When ZrNbCAs (No. 186) is calculated with RPA@r²SCAN, the energy relative to the P-3m1 ordering with 10% unlike pairs is -2.074 meV/atom.